As1 F6 Rb1 (space group R-3) was studied in PBE+D3 (remark: doubtful: this method may have relaxed the cell to another structure than the given one), where its conduction-band effective mass equals 1.09 m_0. HfSnS3Se (space group P3m1) was studied in vdW-DF-cx (remark: doubtful: it includes the strain energy of another functional's geometry), where its formation energy from the elements equals -1.0 eV per atom. Within HSE06@PBE, perovskite SrBiO3 is found to have a calculated direct band gap of 1.963 eV. IrCu2Al (space group Cmmm) was studied in vdW-DF-cx, where its DOS near E_F (about ±0.2 eV) equals 0.560 states/eV per atom and its avg. Fermi velocity v_F equals 4.192 10⁵ m/s. Co7 Fe1 (space group P4/mmm) was studied in vdW-DF-C09, where its DOS near E_F (about ±0.2 eV) equals 1.153 states/eV per atom, its spin polarisation of the electronic states near the Fermi level equals -58.47 % and its max. atomic spin moment m_s equals 2.560 μ_B. Mg3Au (space group P63/mmc) (+1.6% biaxial strain in the (0001) plane) was studied in EAM (force field), where its strain energy per atom equals 4.142 meV/atom and its mean in-plane normal stress in the tension-positive convention equals 1.753 GPa. Ir3 O8 W1 (space group R-3) was studied in DFT (PBEsol), where its calculated bandgap equals 0.0 eV. K1 O6 Ta1 Ti2 (space group P4mm) (at 10 GPa) was studied in DFT (r2SCAN) (remark: not the ground state), where its average volume per atom equals 12 Å^3/atom.